Calculated properties

r²SCAN run on Gd2SnRuO7 (Fd-3m, #227), disordered solid solution finished: ΔH_mix = 11.9 meV/atom, solid-solution interaction parameter W = 0.263 eV per shared site, mass per unit volume = 7.72 g/cm^3, unit-cell volume increase over the Vegard value = 0.1 %
r²SCAN run on Al3.5Fe0.5C3 (R-3m, #166), disordered solid solution finished: ΔH_mix = 69.6 meV/atom, solid-solution interaction parameter W = 1.114 eV per shared site, net spin magnetic moment per atom = 0.00 Bohr magnetons per atom, mass per unit volume = 3.27 g/cm^3, unit-cell volume increase over the Vegard value = 2.2 %
r²SCAN run on Sr0.1Ca0.9WO4 (I4_1/a, #88), disordered solid solution finished: ΔH_mix = 2.2 meV/atom, solid-solution interaction parameter W = 0.150 eV per shared site, mass per unit volume = 6.16 g/cm^3, unit-cell volume increase over the Vegard value = 0.0 %
r²SCAN+U run on V1.5Ti1.5O5 (C2/c), random alloy finished: ΔH_mix = -47.3 meV/atom, solid-solution interaction parameter W = -0.505 eV per shared site, net spin magnetic moment per atom = 0.44 Bohr magnetons per atom, mass per unit volume = 4.47 g/cm^3, unit-cell volume increase over the Vegard value = 0.0 %